Simulation summary

hydroxylated monoclinic ZrO2 (-111) facet with 4.5 μ-OH groups per nm², surface Zr atom (bonded to 6 O, and to N of the adsorbate; 1.5 Å below the adsorbate-free surface's top heavy atom) beside reacted Hf(NEtMe)4 (turned into C12H33HfN4 (with H from the slab, on O and Zr)), 0.75 nm⁻² coverage by r2SCAN ΔSCF on r2SCAN+rVV10 geometries (remark: its lab check passed, but had no case like this; its calibration, in a metal, may not carry over; other products may be lower; less sure for a transition metal in a compound) => binding energy E_b of the zirconium 3d5/2 level with respect to the vacuum level of the surface without adsorbates (calibrated to one measured line) 186.22 eV